DFT results

[r²SCAN] orthorhombic Au2PdHf (0 0 1) surface in Pmmn, 20.0 Å thick layer: ⟨d_NN⟩ = 2.821 angstrom, slab thickness d between the centres of the outermost atoms = 18.33 angstrom, shortest interatomic distance d_min = 2.773 angstrom